DFT results

Task: estimate the PET-OMAD-S (machine-learned potential) result for Sn2Ge3Se2Te3 [Cm] (+1.5% biaxial strain in the (001) plane).
Answer: volume 27.2 Å³ per atom

Task: estimate the PET-OMat-S (machine-learned potential) result for rhombohedral Ag₂ClBr [R-3m] (under biaxial strain of -3% in the (0001) plane).
Answer: volume 23.0 Å³ per atom